DFT results

When a B atom (bonded to 3 Cl, and to O of the surface) of intact adsorbed BCl3 on a-Al2O3 functionalized with OH at 7.2 groups/nm² (surface coverage 0.90 nm⁻²) is calculated with r2SCAN ΔSCF on r2SCAN+rVV10 geometries (remark: its lab check passed, but had no case like this; one small patch, and a learned potential made the glass; the surface is metastable, as it has a lower form; a bond of the surface opens), the B 1s XPS peak position on a binding-energy scale zeroed at the adsorbate-free surface's vacuum level and calibrated with one measured line is 198.09 eV. We ran B3LYP-D4/C-PCM with no outer waters on [Zr(C10H12N2O8)(H2O)2] in aqueous solution (dodecahedral, singlet, ligand bound by 2 amine N and 4 carboxyl O; ligand, in any protonation state: ethylenediaminetetraacetate) and found that its length of the shortest bond between Zr and a carboxyl O of the ligand is 2.114 Å, its max r(Zr–O) for bound carboxyl O is 2.147 Å, its bond distance between the zirconium centre and the ligand's amine N atom is 2.462 Å and its Zr–OH2 bond length is 2.325 Å. When Ga0.75Sc0.25N with 12.5% cation-site La doping in the layered-hexagonal (h-BN-type) phase, layers held planar (fully relaxed Ga30Sc12La6N48 supercell, one special quasi-random structure) is calculated with HSE06 on r2SCAN+rVV10 geometries (remark: not checked against measurements), the ΔE relative to wurtzite is 235.5 meV per formula unit. When the reaction Si-CH3 + HCl → Si-Cl + CH4 of one molecule with one Si-CH3 bond in methyl-terminated OSG (SiCOH) with Me/Si ≈ 0.33 (Si30C10O55H30 cell) (one representative site, d(Si–C) = 1.83 Å, attacked Si bound to 3 O + 1 C, leaving C to 3 H + 1 Si, ∠Si–C–X = 109°, 111°, 112°) is calculated with transition-state theory on r2SCAN+rVV10 (remark: not checked against measurements; the glass is a bond-switching model; no tunnelling or back reaction), the log10(A/s⁻¹) at 900 °C (ZPE term included in A) is 12.5.